At the r2SCAN meta-GGA level, AgCu₂In₃La₃ [P6̄2m] shows a per-atom electron population of the occupied Ag(4d) states of 9.7, an occupied Ag 4d band centre relative to EF of -5.32 eV, a per-atom electron population of the occupied In(5s) states of 1.2, an occupied In 5s band centre relative to EF of -5.57 eV, a per-atom electron population of the occupied In(5p) states of 2.3 and an occupied In 5p band centre relative to EF of -2.03 eV.